Computed values

Zr5NO2 in C2/c / PBEsol / density of electronic states g(E) within roughly 0.4 eV on either side of the Fermi level: 0.501 states/eV per atom / isotropic shear modulus μ (Hill approximation): 109.8 GPa / Young's modulus (Voigt–Reuss–Hill average): 275.3 GPa / ν (Hill average): 0.254 / longitudinal wave speed cL in a polycrystal: 6.841 km s⁻¹ / isotropic aggregate VS: 3.927 km s⁻¹
K₂N₄TiW in I-4, neutral Ti on the K site (site 1 of 2), periodic cell with 40 atoms / HSE06 (remark: doubtful) / theoretical largest gap near EF: 1.752 eV